| formula | symmetry | system | theory | remark | magnetic moment per atom [μB per atom] |
|---|---|---|---|---|---|
| CoNb | Pm-3m | in the unit cell of CoV | LDA | - | 0.00 |
| IrCo6Ag5 | Cmmm | - | HSE06 | - | 1.11 |
| SrPdFeAs2 | F222 | uniaxial [001] strain of +1.6% | LDA | - | 0.00 |
| titanium sesquioxide | Ia-3 | in the unit cell of Mn2O3 | vdW-DF-C09 | - | 0.34 |
| Pu2Fe | P-62m | - | rVV10 | doubtful | 3.10 |
| Sc2CrAu9 | P4/mmm | - | r²SCAN | - | 0.39 |
| CuSnF6 | P-31c | - | LDA+U | - | 0.12 |
| MnPt9Au2 | P4/mmm | biaxially strained by +1.5% in the (100) plane | LDA | - | 0.37 |
| Hf2Ir2Co2InGa | P-4m2 | P-4m2 order with 100% unlike pairs | r²SCAN | - | 0.25 |
| Cr2ZrS4 | C2/m | (010)-layered antiferromagnetic order | r²SCAN | - | 0.00 |
| Pd9Ni2Au | P4/mmm | - | mBEEF | - | 0.40 |
| CaTiMnP2 | I-4m2 | - | r²SCAN | doubtful: it relaxed to a cell whose proportions differ from the given one's by over 8% | 0.59 |